## beta-LiAl in Fd-3m, +2% uniaxial strain along [001]
PBE+D3(BJ) results
remark: without LO-TO splitting
top zone-centre optical mode: 395 cm⁻¹

## TiWN in P3m1, uniaxially strained by +1.5% along [0001]
DFT-PBE results
density of states within about 0.2 eV of the Fermi energy: 0.453 states/eV per atom
mean Fermi velocity ⟨vF⟩: 5.116 10⁵ m/s
elastic strain energy: 2.824 meV atom⁻¹
axial stress under uniaxial loading (tensile positive): 4.825 GPa

## Sr2MnFeO6 in Fm-3m, at 7.5 GPa
DFT-PBE results
remark: doubtful
spin polarisation of the electronic states near the Fermi level: 42.88 %

## Ag2Sc2TeSe3 in Fmm2, cell parameters taken from Ag2In2TeSe3
DFT-PBEsol results
calculated minimum direct energy gap: 1.222 eV

## Hf2N2S in P63/mmc, biaxial ε∥ = -4.5%, (0001) plane
DFT-PBEsol results
V/N: 13.1 Å³/atom

## ordered Cd0.75Zn0.25S in P-43m
HSE06@PBE results
calculated Eg: 2.32 eV

## Pb2SnTiO6 in P21/c, biaxial ε∥ = +3%, (001) plane
PET-OMAD-S (machine-learned potential) results
V/N: 13.2 Å³/atom

## Ge4S2SeTe in Pm, +2% biaxial strain in (001), no Poisson relaxation
DFT (LDA) results
calculated Eg: 0.57 eV

## hcp Ru, +3% biaxial strain in (10-10), no Poisson relaxation
DFT-PBE results
mean distance to the closest neighbouring atom: 2.720 Å
min. Ru–1NN distance: 2.720 Å
longest Ru bond length in the first coordination shell: 2.801 Å

## NaInBr4 in P3m1
DFT (LDA) results
remark: doubtful: the gap is so narrow that the bands may be crossed or inverted
calculated Eg: 0.12 eV

## Pt2NiGe2 in Amm2, at 2.5 GPa
SevenNet-0 (machine-learned potential) results
V/N: 15.2 Å³/atom

## WMoSe3Te, sheet, -0.75% uniaxial strain along a shortest lattice vector
HSE06@PBE results
calculated Eg: 1.88 eV

## FePdB in Ima2
MACE-MPA-0 (machine-learned potential) results
remark: without LO-TO splitting
top zone-centre optical mode: 418 cm⁻¹

## Mg3Cd4S2Se5 in R3m
DFT-PBE results
V/N: 27.4 Å³/atom

## Lu4InNbO10 in Cc
SevenNet-0+D3(BJ) (machine-learned potential) results
lowest optical phonon frequency at Γ (imaginary shown as negative): 36.82 cm⁻¹

## SnGeBi4Se8 in C2/m
GLLB-SC results
reciprocal of the direction-averaged inverse hole effective mass: 0.206 mₑ